Computed values

Formula	Symmetry	Theory	Remark	Result
triclinic Cs<sub>3</sub>NiO<sub>2</sub>(O<sub>2</sub>)<sub>2</sub>	P-1	r2SCAN+U	the magnetic order is undecided	largest atom-resolved magnetic moment 0.78 μ_B; volume magnetization μ<sub>0M</sub> 0.03 T; energy advantage of parallel spin alignment over the best alternative arrangement -1 meV per magnetic atom
monoclinic Mn<sub>2</sub>V<sub>4</sub>O<sub>13</sub>	C2/m	r2SCAN+U	-	largest atom-resolved magnetic moment 4.06 μ_B; volume magnetization μ<sub>0M</sub> 0.00 T; energy advantage of parallel spin alignment over the best alternative arrangement -20 meV per magnetic atom
KCrI4	R-3	DFT-PBE	-	largest atom-resolved magnetic moment 3.10 μ_B; volume magnetization μ<sub>0M</sub> 0.15 T; magnitude of the spin polarisation of the Fermi-level density of states 99 %; energy advantage of parallel spin alignment over the best alternative arrangement 27 meV per magnetic atom
hexagonal MnNiP	P-62m	DFT-PBE	-	largest atom-resolved magnetic moment 2.52 μ_B; volume magnetization μ<sub>0M</sub> 0.00 T; magnitude of the spin polarisation of the Fermi-level density of states 0.0 %; energy advantage of parallel spin alignment over the best alternative arrangement -19 meV per magnetic atom
orthorhombic iron monoselenide	Pnma	r2SCAN+rVV10	-	largest atom-resolved magnetic moment 3.20 μ_B; volume magnetization μ<sub>0M</sub> 0.00 T; magnitude of the spin polarisation of the Fermi-level density of states 0.0 %; energy advantage of parallel spin alignment over the best alternative arrangement -217 meV per magnetic atom
tetragonal CsMnCrF<sub>6</sub>	P4<sub>1</sub>22	r2SCAN+U	-	largest atom-resolved magnetic moment 4.17 μ_B; volume magnetization μ<sub>0M</sub> 0.00 T; energy advantage of parallel spin alignment over the best alternative arrangement -4 meV per magnetic atom
rhombohedral Li<sub>3</sub>Mo<sub>6</sub>S<sub>8</sub>	R3	DFT-r2SCAN	the magnetic order is undecided	largest atom-resolved magnetic moment 0.09 μ_B; volume magnetization μ<sub>0M</sub> 0.04 T; magnitude of the spin polarisation of the Fermi-level density of states 63 %; energy advantage of parallel spin alignment over the best alternative arrangement 3 meV per magnetic atom
K2NaMnP2	Ibam	DFT-PBE	-	largest atom-resolved magnetic moment 2.80 μ_B; volume magnetization μ<sub>0M</sub> 0.00 T; magnitude of the spin polarisation of the Fermi-level density of states 0.0 %; energy advantage of parallel spin alignment over the best alternative arrangement -117 meV per magnetic atom
monoclinic LiCr<sub>2</sub>O<sub>4</sub>	P2<sub>1</sub>/c	PBE+U	-	largest atom-resolved magnetic moment 2.22 μ_B; volume magnetization μ<sub>0M</sub> 0.85 T; magnitude of the spin polarisation of the Fermi-level density of states 100 %; energy advantage of parallel spin alignment over the best alternative arrangement 43 meV per magnetic atom
GdNi2S	Pnma	DFT-r2SCAN	-	largest atom-resolved magnetic moment 7.10 μ_B; volume magnetization μ<sub>0M</sub> 1.36 T; magnitude of the spin polarisation of the Fermi-level density of states 9 %; energy advantage of parallel spin alignment over the best alternative arrangement 9 meV per magnetic atom
monoclinic NiCo<sub>3</sub>S<sub>4</sub>	C2	DFT-r2SCAN	-	largest atom-resolved magnetic moment 2.12 μ_B; volume magnetization μ<sub>0M</sub> 0.08 T; energy advantage of parallel spin alignment over the best alternative arrangement -88.9 meV per magnetic atom
monoclinic FeCr<sub>4</sub>VS<sub>8</sub>	P2/m	DFT-r2SCAN	-	largest atom-resolved magnetic moment 3.30 μ_B; volume magnetization μ<sub>0M</sub> 0.00 T; energy advantage of parallel spin alignment over the best alternative arrangement -94 meV per magnetic atom